Compound, Space group, System, Method, Remark, Hole mass (harmonic mean over directions) [m_e], experiment
galena (PbS), Fm-3m, "+3% biaxial strain in the (111) plane, other dimensions held", DFT-PBEsol, doubtful: the gap is so narrow that the bands may be inverted, 0.138, "unstrained PbS (halite, Fm-3m): hole mass = 0.1 m_e (density-of-states)"
scheelite-type strontium molybdate, I4_1/a, -, DFT (LDA), doubtful, 2.250, -
MgZnO2, P-4m2, -, PW91, -, 0.796, -
aurous sulfide, Pn-3m, P = 2 GPa, DFT-PBEsol, -, 0.371, -